At the r2SCAN level, tetragonal CaYH4 (space group P4/mmm) shows a ΔE_f of -0.70 eV per atom.
At the r2SCAN+rVV10 level, rhombohedral ScNbMn4 (space group R3m) shows a ΔE_f of -0.04 eV per atom.
At the PBEsol level, rhombohedral Ti2Mn4NiAl3 (space group R-3m) shows a ΔE_f of -0.34 eV per atom.
According to r2SCAN, hexagonal Ti3Cr3GaGe2 (space group P-62m) has a ΔE_f of -0.37 eV per atom.
According to r2SCAN, tetragonal LaMo3N5 (space group P4/mmm) has a ΔE_f of -0.79 eV per atom.
According to r2SCAN, monoclinic Sr2ZnO2(SeO4) (space group P2_1/c) has a ΔE_f of -2.01 eV per atom.
According to r2SCAN, monoclinic nickel monosilicide (NiSi) (space group C2/m) has a ΔE_f of -0.45 eV per atom. Experimentally, NiSi (Pnma) has a formation enthalpy of -85.772 kJ/mol, or -0.44448 eV/atom.
At the r2SCAN+rVV10 level, triclinic GeSiN2S (space group P-1) shows a ΔE_f of -0.74 eV per atom.
At the r2SCAN+U level, LiCoF4 (space group I41md) shows a ΔE_f of -2.50 eV per atom.
According to r2SCAN, tetragonal LuGaO (space group P4_2/mmc) has a ΔE_f of -2.19 eV per atom.
At the r2SCAN level, orthorhombic SrRh5As2 (space group Immm) shows a ΔE_f of -0.56 eV per atom.
According to r2SCAN+rVV10, triclinic RuIrTaSe6 (space group P-1) has a ΔE_f of -0.60 eV per atom.